DFT results

compound & case & functional & remark & result \\
\hline
amorphous Si3N4 with 4.3 NH2 and 4.3 NH per nm² & reaction N-H* + MoCl5 → N-MoCl4* + HCl at a full inhibitor layer of methanesulfonic acid (bound by MeSO3H + NH2* → CH3SO3* + NH3; 3.4 per nm²), 1.16 nm² cell, gas at 10 Pa & transition-state theory on HSE06-D3(BJ)//r2SCAN+rVV10 & not checked against measurements; an unconfirmed saddle; its edge-sharing tetrahedra may be unusually reactive; one patch of a glass that a learned potential made; the slab has a lower form; with estimated vibrations & log10(r$_{net}$ / s⁻¹) per site at 250 °C, competing reactions neglected -13.4; log10(r$_{net}$ / s⁻¹) per site at 400 °C, competing reactions neglected -10.9; log10(r$_{net}$ / s⁻¹) per site at 550 °C, competing reactions neglected -9.3 \\
dried amorphous SiO$_2$ surface exposing strained Si sites (free OH density 1.4 nm⁻²) & reaction PH2(tBu) → PH(tBu)* + H* (opening one of the surface's Si-O bonds; PH2(tBu) = (tert-butyl)phosphine), surface cell area 1.45 nm², p = 10 Pa & transition-state theory on r2SCAN+rVV10 & this method missed its lab check on sticking probabilities; one patch of a glass that a learned potential made; the product can fall back, so it assumes a further step that takes 1 s; the slab has a lower form; with estimated vibrations & log10(r$_{net}$ / s⁻¹) per site at 150 °C, competing reactions neglected -5.9; log10(r$_{net}$ / s⁻¹) per site at 250 °C, competing reactions neglected -6.7; log10(r$_{net}$ / s⁻¹) per site at 350 °C, competing reactions neglected -7.7; log10(r$_{net}$ / s⁻¹) per site at 450 °C, competing reactions neglected -8.5 \\